Calculations on cubic perovskite GeO3Sr with DFT (r2SCAN) yield a magnetic moment of 0.00 μB/atom. Calculations on BiRhTh in F-43m, no. 216 with r2SCAN+rVV10 yield a magnetic moment of 0.00 μB/atom. With DFT (r2SCAN), we obtain for Li5NiCuSi2 in P3m1 a magnetic moment of 0.00 μB/atom. With DFT (r2SCAN), we obtain for LiO4Ti3 in Pm-3m, no. 221 a magnetic moment of 0.07 μB/atom. Calculations on AsCdPt5 in P4/mmm, no. 123 with r2SCAN+rVV10 yield a magnetic moment of 0.00 μB/atom. With optB86b-vdW, we obtain for FH3N in R-3m, no. 166 a magnetic moment of 0.00 μB/atom. With r2SCAN+rVV10, we obtain for Ag3O6SbZn2 in C2/m, no. 12 a magnetic moment of 0.00 μB/atom. Calculations on Al4DyLa in F-43m, no. 216 with DFT (r2SCAN) (remark: 4f moments left out) yield a magnetic moment of 0.00 μB/atom. Calculations on BBe3Cr2 in P63/mmc, no. 194 with DFT (r2SCAN) yield a magnetic moment of 0.00 μB/atom. With r2SCAN+rVV10, we obtain for I2IrY2 in P63/mmc, no. 194 a magnetic moment of 0.00 μB/atom. Calculations on K2ReP2 in Ibam with r2SCAN+rVV10 (remark: the magnetic order is undecided) yield a magnetic moment of 0.07 μB/atom. With DFT (r2SCAN), we obtain for LiNb3O9Zn in Cc, no. 9 a magnetic moment of 0.00 μB/atom.